DFT results

Crystal & System & Theory & Remark & Result \\
\hline
gas-phase reaction Ti(OEt)4 + H2O → Ti(OH)(OEt)3 + EtOH & - & transition-state theory on CCSD(T)//PBE0-D3(BJ) & not checked against measurements; the saddle lies below the separated products; the barrier from the reactants' complex may be much higher & log10 of the reaction frequency per molecule (s⁻¹) in 100 Pa of co-reactant at 200 °C 0.1; log10 of the reaction frequency per molecule (s⁻¹) in 100 Pa of co-reactant at 300 °C 0.3; log10 of the reaction frequency per molecule (s⁻¹) in 100 Pa of co-reactant at 400 °C 0.6 \\
reaction Ru(chd)(CO)3* → Ru(chd)(CO)2* + CO* on Ru(0001) precovered with 10.1 H per nm² & 1.59 nm² cell, chd: 1,3-cyclohexadiene & RPBE//rev-vdW-DF2 & the search may have missed a lower arrangement of the layer; no saddle was found on the path; the top lies below the separated reactants or products & forward barrier on the proposed reaction coordinate, measured from the adsorbed reactant -0.04 eV; peak energy of the proposed reaction pathway with respect to the gaseous reactant -0.52 eV; peak energy shift ΔE_peak vs. the clean surface (proposed path, gas-referenced energies) 0.53 eV \\
atomic I adsorbed on Ni/Si-terminated NiSi(010) (axes b < a < c) & - & rev-vdW-DF2 & this method missed its lab check on binding energies & ΔG_ads (harmonic approximation, 200 °C, 10 Pa) -1.72 eV; ΔG_ads (harmonic approximation, 300 °C, 10 Pa) -1.52 eV; ΔG_ads (harmonic approximation, 400 °C, 10 Pa) -1.32 eV \\
non-crystalline InGaZnO4 formed by cooling at 3 kelvin per picosecond & O atom (bonded to 1 In, 2 Ga and 1 Zn; 3.95 Å from the defect) at an O vacancy (charge 0; the missing O was bonded to 2 Ga and 2 Zn; nearest metals Ga at 1.5 Å, Zn at 1.8 Å, Zn at 1.9 Å, Ga at 2.4 Å and Zn at 3.5 Å) & LAK on r²SCAN geometries & such values missed their lab check; a learned potential made the glass & ¹⁷O quadrupole coupling C_Q (eQV_zz/h) -3.16 MHz \\
gas-phase reaction MoH2Cp2 + SiH3OSiOSiH3 → MoH(SiH(OSiH3)2)Cp2 & second reactant: a molecular model of a twofold Si, which is a silylene; surface modeled: silica & r²SCAN-D4//ωB97X-D3(BJ) & not checked against measurements & heat of reaction ΔH at 298 K -198.4 kJ/mol \\
CHCHCH on the (110) surface of molybdenum & - & RPBE//rev-vdW-DF2 & the same calculation in rev-vdW-DF2 missed its lab check & formation energy relative to CH4(g) and H2(g) 2.88 eV \\
Cu2O(100) with 5.6 bridging OH/nm² (model of native copper oxide) & reaction O-H* + HfCl4 → O-HfCl3* + HCl at a full inhibitor layer of acetic acid (bound by AcOH + OH* → C2H3O2* + H2O; 5.6 per nm²), less one molecule per cell,, 1.43 nm² cell, gas at 10 Pa & transition-state theory on HSE06-D3(BJ)//r²SCAN+rVV10 & not checked against measurements; an unconfirmed saddle; with estimated vibrations & log10(r_net / s⁻¹) per site at 150 °C, competing reactions neglected -3.0; log10(r_net / s⁻¹) per site at 250 °C, competing reactions neglected 0.1; log10(r_net / s⁻¹) per site at 350 °C, competing reactions neglected 2.1 \\
isolated neutral Cl–Xe atom pair & lowest electronic state found, relative to the separate atoms & scalar-relativistic ωB97M-V & not checked against measurements & interatomic potential at 0.25 Å 9508.9 eV; interatomic potential at 0.3 Å 6310.3 eV; interatomic potential at 0.35 Å 4258.6 eV; interatomic potential at 0.4 Å 2992.0 eV; interatomic potential at 0.45 Å 2180.1 eV; interatomic potential at 0.5 Å 1639.7 eV \\
amorphous In-Ga-Zn-O (In:Ga:Zn = 2:1:1) & Ga atom (bonded to 4 O at 1.84 to 1.87 Å), defect-free, quenched sample 7 & LAK on r²SCAN geometries & such values missed their lab check; a learned potential made the glass & ⁷¹Ga quadrupolar coupling constant C_Q 6.0 MHz \\
(101) face of alpha-cristobalite SiO2 carrying 4.9 hydroxyls per square nanometre as single silanols & N atom (in a molecule with no bond to the surface; bonded to N and C; accepting an H bond from O) of intact adsorbed benzotriazole, coverage 0.61 per nm² & PBEsol ΔSCF on r²SCAN+rVV10 geometries & its lab check passed, but had no case like this & N 1s core ionization energy (relative to the vacuum level of the surface with no adsorbate, calibrated using one experimental peak) 405.55 eV \\
Cu(111) (clean surface) & Cl atom (in Cl3MoO; bonded to Mo, and to Cu of the surface) of reacted MoOCl4 (split into Cl3MoO (on Cu) and Cl (on Cu)), coverage 1.14 per nm² & RPBE ΔSCF on r²SCAN+rVV10 geometries & not checked against measurements; other products may be lower & Cl 2p3/2 core-level shift (CLS) from Cl bound to Mo in gas-phase MoOCl4 after conversion to the vacuum scale by adding the adsorbate-free surface's work function -2.66 eV \\
bare (-111) surface of the monoclinic polymorph of HfO2 & ordered monolayer of the thiol C18H38S (R-SH → RS* + H*, R = octadecyl, H* on a surface anion), 4.58 molecules per nm², 2 per cell & optB88-vdW on rev-vdW-DF2 geometries & not checked against measurements; protons moved, so the layer isn't quite the equation's product & average reaction energy per adsorbate (uncoated surface and gas as reference, negative = favourable) -3.26 eV \\